Calculated properties

formula	symmetry	system	theory	ΔE vs. the undeformed cell [meV per atom]	average in-plane normal stress (+ tensile, − compressive) [GPa]
CdZnTe2	Cm, monoclinic	ε_biax = +3% in the (001) plane	bond-order (force field)	11.49	1.992